low-density a-InGaZnO4 model with ρ = 4.75 g·cm⁻³, O atom (neighbours Ga at 1.88 Å (which has 3 O), Zn at 2.08 Å (4 O), In at 2.18 Å (5 O), In at 2.48 Å (6 O); 2.57 Å from the defect) at an O vacancy holding one H (charge +1; as H on metal; the missing O was bonded to 2 Ga and 1 Zn; nearest metals Ga at 1.7 Å, Ga at 1.9 Å, Zn at 2.3 Å, Ga at 3.6 Å and In at 3.8 Å); LAK ΔSCF on r2SCAN geometries (remark: not checked against measurements; a learned potential made the glass; without the cell's charged background, about 0.2 eV higher per unit of positive charge); O 1s core-level binding energy shift relative to the O average in the defect-free film 0.57 eV